First-principles data

r²SCAN+rVV10 shifted to the HSE06 gap run on C4H10O6Zn (C2/c) finished: direct optical absorption onset E_onset at 1 μm⁻¹ = 7.17 eV, calculated offset of the absorption onset above the band gap = 0.17 eV, direct optical absorption onset E_onset at 10 μm⁻¹ = 7.82 eV, 589 nm absorption coefficient due to k-conserving transitions = 0.00 per μm, limiting efficiency of a 0.5-micrometre-thick solar cell based on the direct absorption spectrum = 0.0 %
r²SCAN+rVV10 shifted to the HSE06 gap run on C20H20Cl4CuN14 (P-1) finished: direct optical absorption onset E_onset at 1 μm⁻¹ = 3.30 eV, calculated offset of the absorption onset above the band gap = 0.43 eV, direct optical absorption onset E_onset at 10 μm⁻¹ = 4.76 eV, 589 nm absorption coefficient due to k-conserving transitions = 0.00 per μm, limiting efficiency of a 0.5-micrometre-thick solar cell based on the direct absorption spectrum = 1.9 %
r²SCAN shifted to the HSE06 gap run on Li3Er2BiS6 (C2/m) (remark: 4f levels left out) finished: direct optical absorption onset E_onset at 1 μm⁻¹ = 3.88 eV, calculated offset of the absorption onset above the band gap = 0.59 eV, direct optical absorption onset E_onset at 10 μm⁻¹ = 3.97 eV, 589 nm absorption coefficient due to k-conserving transitions = 0.00 per μm, limiting efficiency of a 0.5-micrometre-thick solar cell based on the direct absorption spectrum = 0.2 %
r²SCAN shifted to the HSE06 gap run on YTiTaO6 (P21/c) finished: direct optical absorption onset E_onset at 1 μm⁻¹ = 5.41 eV, calculated offset of the absorption onset above the band gap = 0.22 eV, direct optical absorption onset E_onset at 10 μm⁻¹ = 5.55 eV, 589 nm absorption coefficient due to k-conserving transitions = 0.00 per μm, limiting efficiency of a 0.5-micrometre-thick solar cell based on the direct absorption spectrum = 0.0 %
r²SCAN shifted to the HSE06 gap run on junitoite (CaZn2Si2O7·H2O) finished: direct optical absorption onset E_onset at 1 μm⁻¹ = 6.06 eV, calculated offset of the absorption onset above the band gap = 0.52 eV, direct optical absorption onset E_onset at 10 μm⁻¹ = 6.78 eV, 589 nm absorption coefficient due to k-conserving transitions = 0.00 per μm, limiting efficiency of a 0.5-micrometre-thick solar cell based on the direct absorption spectrum = 0.0 %
r²SCAN shifted to the HSE06 gap run on PbMgHgF6 (P-31c) finished: direct optical absorption onset E_onset at 1 μm⁻¹ = 4.69 eV, calculated offset of the absorption onset above the band gap = 0.30 eV, direct optical absorption onset E_onset at 10 μm⁻¹ = 4.96 eV, 589 nm absorption coefficient due to k-conserving transitions = 0.00 per μm, limiting efficiency of a 0.5-micrometre-thick solar cell based on the direct absorption spectrum = 0.0 %
r²SCAN shifted to the HSE06 gap run on Ca2(CN2)F2 (P-3m1) finished: direct optical absorption onset E_onset at 1 μm⁻¹ = 6.51 eV, calculated offset of the absorption onset above the band gap = 1.11 eV, direct optical absorption onset E_onset at 10 μm⁻¹ = 6.77 eV, 589 nm absorption coefficient due to k-conserving transitions = 0.00 per μm, limiting efficiency of a 0.5-micrometre-thick solar cell based on the direct absorption spectrum = 0.0 %
r²SCAN shifted to the HSE06 gap run on Ba2BeO3 (Cmce) finished: direct optical absorption onset E_onset at 1 μm⁻¹ = 4.51 eV, calculated offset of the absorption onset above the band gap = 0.21 eV, direct optical absorption onset E_onset at 10 μm⁻¹ = 5.12 eV, 589 nm absorption coefficient due to k-conserving transitions = 0.00 per μm, limiting efficiency of a 0.5-micrometre-thick solar cell based on the direct absorption spectrum = 0.0 %
r²SCAN+U shifted to the HSE06 gap run on BaNiF4 (Cmc21) finished: direct optical absorption onset E_onset at 1 μm⁻¹ = 6.27 eV, calculated offset of the absorption onset above the band gap = 0.10 eV, direct optical absorption onset E_onset at 10 μm⁻¹ = 6.67 eV, 589 nm absorption coefficient due to k-conserving transitions = 0.00 per μm, limiting efficiency of a 0.5-micrometre-thick solar cell based on the direct absorption spectrum = 0.0 %
r²SCAN shifted to the HSE06 gap run on Mg2IrH7 (R-3m) finished: direct optical absorption onset E_onset at 1 μm⁻¹ = 5.35 eV, calculated offset of the absorption onset above the band gap = 0.26 eV, direct optical absorption onset E_onset at 10 μm⁻¹ = 6.05 eV, 589 nm absorption coefficient due to k-conserving transitions = 0.00 per μm, limiting efficiency of a 0.5-micrometre-thick solar cell based on the direct absorption spectrum = 0.0 %
r²SCAN shifted to the HSE06 gap run on LaBS3 (C2/m) finished: direct optical absorption onset E_onset at 1 μm⁻¹ = 3.09 eV, calculated offset of the absorption onset above the band gap = 0.24 eV, direct optical absorption onset E_onset at 10 μm⁻¹ = 3.58 eV, 589 nm absorption coefficient due to k-conserving transitions = 0.00 per μm, limiting efficiency of a 0.5-micrometre-thick solar cell based on the direct absorption spectrum = 4.1 %
r²SCAN+U shifted to the HSE06 gap run on CdFe3(CO3)4 (P1) finished: direct optical absorption onset E_onset at 1 μm⁻¹ = 3.77 eV, calculated offset of the absorption onset above the band gap = 0.51 eV, direct optical absorption onset E_onset at 10 μm⁻¹ = 5.85 eV, 589 nm absorption coefficient due to k-conserving transitions = 0.00 per μm, limiting efficiency of a 0.5-micrometre-thick solar cell based on the direct absorption spectrum = 0.5 %
r²SCAN+U shifted to the HSE06 gap run on Mg5Ni3O8 (R-3m) finished: direct optical absorption onset E_onset at 1 μm⁻¹ = 5.41 eV, calculated offset of the absorption onset above the band gap = 0.17 eV, direct optical absorption onset E_onset at 10 μm⁻¹ = 5.64 eV, 589 nm absorption coefficient due to k-conserving transitions = 0.00 per μm, limiting efficiency of a 0.5-micrometre-thick solar cell based on the direct absorption spectrum = 0.0 %
r²SCAN shifted to the HSE06 gap run on K2Zn2Mo3O12 (P21/c) finished: direct optical absorption onset E_onset at 1 μm⁻¹ = 5.08 eV, calculated offset of the absorption onset above the band gap = 0.01 eV, direct optical absorption onset E_onset at 10 μm⁻¹ = 5.35 eV, 589 nm absorption coefficient due to k-conserving transitions = 0.00 per μm, limiting efficiency of a 0.5-micrometre-thick solar cell based on the direct absorption spectrum = 0.0 %
r²SCAN+rVV10 shifted to the HSE06 gap run on RbK2TlBr4 (P2/m) finished: direct optical absorption onset E_onset at 1 μm⁻¹ = 4.74 eV, calculated offset of the absorption onset above the band gap = 0.09 eV, direct optical absorption onset E_onset at 10 μm⁻¹ = 5.20 eV, 589 nm absorption coefficient due to k-conserving transitions = 0.00 per μm, limiting efficiency of a 0.5-micrometre-thick solar cell based on the direct absorption spectrum = 0.0 %
r²SCAN shifted to the HSE06 gap run on Na2SrP4O12 (P4/nbm) finished: direct optical absorption onset E_onset at 1 μm⁻¹ = 7.97 eV, calculated offset of the absorption onset above the band gap = 0.52 eV, direct optical absorption onset E_onset at 10 μm⁻¹ = 9.33 eV, 589 nm absorption coefficient due to k-conserving transitions = 0.00 per μm, limiting efficiency of a 0.5-micrometre-thick solar cell based on the direct absorption spectrum = 0.0 %
r²SCAN+rVV10 shifted to the HSE06 gap run on BiICl2 (C2/m) finished: direct optical absorption onset E_onset at 1 μm⁻¹ = 3.50 eV, calculated offset of the absorption onset above the band gap = 0.15 eV, direct optical absorption onset E_onset at 10 μm⁻¹ = 3.81 eV, 589 nm absorption coefficient due to k-conserving transitions = 0.00 per μm, limiting efficiency of a 0.5-micrometre-thick solar cell based on the direct absorption spectrum = 1.3 %
r²SCAN shifted to the HSE06 gap run on AgAlSnS4 (I-4) finished: direct optical absorption onset E_onset at 1 μm⁻¹ = 2.88 eV, calculated offset of the absorption onset above the band gap = 0.13 eV, direct optical absorption onset E_onset at 10 μm⁻¹ = 3.26 eV, 589 nm absorption coefficient due to k-conserving transitions = 0.00 per μm, limiting efficiency of a 0.5-micrometre-thick solar cell based on the direct absorption spectrum = 5.6 %
r²SCAN+U shifted to the HSE06 gap run on BaSrMn2O5 (P4/mmm) finished: direct optical absorption onset E_onset at 1 μm⁻¹ = 3.14 eV, calculated offset of the absorption onset above the band gap = 0.28 eV, direct optical absorption onset E_onset at 10 μm⁻¹ = 3.59 eV, 589 nm absorption coefficient due to k-conserving transitions = 0.00 per μm, limiting efficiency of a 0.5-micrometre-thick solar cell based on the direct absorption spectrum = 3.0 %
r²SCAN+U shifted to the HSE06 gap run on LiTlCe2Br8 (P2/m) finished: direct optical absorption onset E_onset at 1 μm⁻¹ = 4.93 eV, calculated offset of the absorption onset above the band gap = 1.11 eV, direct optical absorption onset E_onset at 10 μm⁻¹ = 5.84 eV, 589 nm absorption coefficient due to k-conserving transitions = 0.00 per μm, limiting efficiency of a 0.5-micrometre-thick solar cell based on the direct absorption spectrum = 0.0 %
r²SCAN shifted to the HSE06 gap run on TiSn(BO3)2 (R-3) finished: direct optical absorption onset E_onset at 1 μm⁻¹ = 3.24 eV, calculated offset of the absorption onset above the band gap = 0.06 eV, direct optical absorption onset E_onset at 10 μm⁻¹ = 3.30 eV, 589 nm absorption coefficient due to k-conserving transitions = 0.00 per μm, limiting efficiency of a 0.5-micrometre-thick solar cell based on the direct absorption spectrum = 2.6 %
r²SCAN shifted to the HSE06 gap run on La15GdO24 (C2) finished: direct optical absorption onset E_onset at 1 μm⁻¹ = 5.25 eV, calculated offset of the absorption onset above the band gap = 0.29 eV, direct optical absorption onset E_onset at 10 μm⁻¹ = 5.69 eV, 589 nm absorption coefficient due to k-conserving transitions = 0.00 per μm, limiting efficiency of a 0.5-micrometre-thick solar cell based on the direct absorption spectrum = 0.0 %
r²SCAN shifted to the HSE06 gap run on TiSnGeO6 (P-31c) finished: direct optical absorption onset E_onset at 1 μm⁻¹ = 4.57 eV, calculated offset of the absorption onset above the band gap = 0.47 eV, direct optical absorption onset E_onset at 10 μm⁻¹ = 4.83 eV, 589 nm absorption coefficient due to k-conserving transitions = 0.00 per μm, limiting efficiency of a 0.5-micrometre-thick solar cell based on the direct absorption spectrum = 0.0 %
r²SCAN shifted to the HSE06 gap run on Li2CuO2 (C2/m) finished: direct optical absorption onset E_onset at 1 μm⁻¹ = 3.84 eV, calculated offset of the absorption onset above the band gap = 0.22 eV, direct optical absorption onset E_onset at 10 μm⁻¹ = 3.91 eV, 589 nm absorption coefficient due to k-conserving transitions = 0.00 per μm, limiting efficiency of a 0.5-micrometre-thick solar cell based on the direct absorption spectrum = 0.2 %
r²SCAN+rVV10 shifted to the HSE06 gap run on Ga2RuBr8 (C2/m) finished: direct optical absorption onset E_onset at 1 μm⁻¹ = 3.02 eV, calculated offset of the absorption onset above the band gap = 0.25 eV, direct optical absorption onset E_onset at 10 μm⁻¹ = 4.13 eV, 589 nm absorption coefficient due to k-conserving transitions = 0.00 per μm, limiting efficiency of a 0.5-micrometre-thick solar cell based on the direct absorption spectrum = 3.7 %
r²SCAN shifted to the HSE06 gap run on Pb3Cd3(BO3)4 (P63/m) finished: direct optical absorption onset E_onset at 1 μm⁻¹ = 4.51 eV, calculated offset of the absorption onset above the band gap = 0.68 eV, direct optical absorption onset E_onset at 10 μm⁻¹ = 4.71 eV, 589 nm absorption coefficient due to k-conserving transitions = 0.00 per μm, limiting efficiency of a 0.5-micrometre-thick solar cell based on the direct absorption spectrum = 0.0 %
r²SCAN+rVV10 shifted to the HSE06 gap run on Rb2CeCl6 (P-3m1) finished: direct optical absorption onset E_onset at 1 μm⁻¹ = 3.34 eV, calculated offset of the absorption onset above the band gap = 0.21 eV, direct optical absorption onset E_onset at 10 μm⁻¹ = 3.40 eV, 589 nm absorption coefficient due to k-conserving transitions = 0.00 per μm, limiting efficiency of a 0.5-micrometre-thick solar cell based on the direct absorption spectrum = 2.0 %
r²SCAN+rVV10 shifted to the HSE06 gap run on Cs4PdP2S8 (P-1) finished: direct optical absorption onset E_onset at 1 μm⁻¹ = 3.02 eV, calculated offset of the absorption onset above the band gap = 0.14 eV, direct optical absorption onset E_onset at 10 μm⁻¹ = 3.98 eV, 589 nm absorption coefficient due to k-conserving transitions = 0.00 per μm, limiting efficiency of a 0.5-micrometre-thick solar cell based on the direct absorption spectrum = 3.3 %
r²SCAN shifted to the HSE06 gap run on KYP2S6 (P-1) finished: direct optical absorption onset E_onset at 1 μm⁻¹ = 3.78 eV, calculated offset of the absorption onset above the band gap = 0.25 eV, direct optical absorption onset E_onset at 10 μm⁻¹ = 4.19 eV, 589 nm absorption coefficient due to k-conserving transitions = 0.00 per μm, limiting efficiency of a 0.5-micrometre-thick solar cell based on the direct absorption spectrum = 0.4 %
r²SCAN shifted to the HSE06 gap run on Sr4Nb2O9 (P-1) finished: direct optical absorption onset E_onset at 1 μm⁻¹ = 4.06 eV, calculated offset of the absorption onset above the band gap = 1.02 eV, direct optical absorption onset E_onset at 10 μm⁻¹ = 5.00 eV, 589 nm absorption coefficient due to k-conserving transitions = 0.00 per μm, limiting efficiency of a 0.5-micrometre-thick solar cell based on the direct absorption spectrum = 0.5 %
r²SCAN shifted to the HSE06 gap run on CaRuF5 (P21/c) finished: direct optical absorption onset E_onset at 1 μm⁻¹ = 3.41 eV, calculated offset of the absorption onset above the band gap = 0.57 eV, direct optical absorption onset E_onset at 10 μm⁻¹ = 4.00 eV, 589 nm absorption coefficient due to k-conserving transitions = 0.00 per μm, limiting efficiency of a 0.5-micrometre-thick solar cell based on the direct absorption spectrum = 2.5 %
r²SCAN shifted to the HSE06 gap run on TaNbO5 (Pnma) finished: direct optical absorption onset E_onset at 1 μm⁻¹ = 4.07 eV, calculated offset of the absorption onset above the band gap = 0.12 eV, direct optical absorption onset E_onset at 10 μm⁻¹ = 4.70 eV, 589 nm absorption coefficient due to k-conserving transitions = 0.00 per μm, limiting efficiency of a 0.5-micrometre-thick solar cell based on the direct absorption spectrum = 0.0 %